{"formula": "α-quartz SiO2(0001) with a geminal silanol density of 9.7 × 10^14 OH/cm²", "case": "etch step (*O)2SiF2 + HF(g) + NH3(g) → (*O)SiF3 + *OH + NH3(g) (HF breaking the Si-O back bond, with NH3 as the proton's relay), 1.44 nm² cell", "xc": "r2SCAN+rVV10", "d_Si-F (new bond, product) [Å]": 1.58, "d_O-H (new bond, product) [Å]": 0.97}